Calculated properties

- H|Ge4|CH3 with 5.5×10¹² holes per cm²: Quantum ESPRESSO (PBE, charged gate) Stark shift of the band gap -48 meV, gate bias -0.142 V
- CN|Si1Ge1|H at −1% strain with 6×10¹² electrons per cm²: VASP (PBE, rigid bands) Stark shift of the band gap -62 meV, gate bias -2.39 V, CET 1.80 nm